Calculated properties

## short-circuited TaN(111)/Pca2_1-Hf0.5Zr0.5O2(001)/TaN(111) heterostructure with each electrode terminated by its Ta plane, 8 cation planes thick, ordered alloy, rock-salt TaN strained to fit the film, abrupt single-domain model, polarization counted from cubic fluorite, with 1/2 O removed and 1/2 F added for each outermost cation at its top interface, polarized toward the top interface, at the interface that the polarization points away from
r²SCAN+rVV10 results
remark: not checked against measurements; an electrode reconstructed
areal number density of film O to electrode Ta contacts: 22.7 per nm²
minimum d(O–Ta) across the interface (film O, electrode Ta): 2.10 Å
mean interfacial bond length between film O and electrode Ta: 2.19 Å
areal number density of film Hf to electrode Ta contacts: 13.9 per nm²
minimum d(Hf–Ta) across the interface (film Hf, electrode Ta): 2.94 Å
mean interfacial bond length between film Hf and electrode Ta: 3.55 Å